First-principles data

RPBE run on V3Co [Pm-3n] (remark: doubtful) finished: DOS within ~0.2 eV of EF = 0.765 states/eV per atom
LDA run on Fe3CoPtNi [P4mm] (remark: doubtful) finished: DOS within ~0.2 eV of EF = 1.116 states/eV per atom